First-principles data

[r²SCAN with HSE06 band edges] CuAu-ordered Ga2AsP, V_As, at the defect's most favorable μ limit: formation energy for E_F in the middle of the band gap = 2.25 eV